## Nb2Sb2S7 [Imm2, no. 44]
r²SCAN+rVV10 results
NN Nb–S separation: 2.40 Å
NN Sb–S separation: 2.48 Å

## CrMnAs [P-62m, no. 189]
r²SCAN results
NN Mn–As separation: 2.47 Å
NN Cr–As separation: 2.59 Å

## BiMgRh2O6 [R3]
r²SCAN results
NN Rh–O separation: 2.02 Å
NN Mg–O separation: 2.11 Å
NN Bi–O separation: 2.23 Å

## Ba3Pd4Bi4 [Immm, no. 71]
r²SCAN+rVV10 results
NN Pd–Bi separation: 2.70 Å
NN Ba–Bi separation: 3.57 Å
NN Ba–Pd separation: 3.57 Å

## Ca2Ni [C2/m]
r²SCAN+rVV10 results
distance between nearest nickel atoms: 2.31 Å
NN Ca–Ni separation: 2.88 Å

## BiHgCl3 [P-1, no. 2]
r²SCAN+rVV10 results
NN Hg–Cl separation: 2.63 Å
NN Bi–Cl separation: 2.64 Å

## Pd3VSe4 [P-43m, no. 215]
r²SCAN+rVV10 results
NN V–Se separation: 2.37 Å
NN Pd–Se separation: 2.46 Å

## CaHfPt [P4/nmm, no. 129]
r²SCAN results
NN Hf–Pt separation: 2.67 Å
NN Ca–Pt separation: 3.09 Å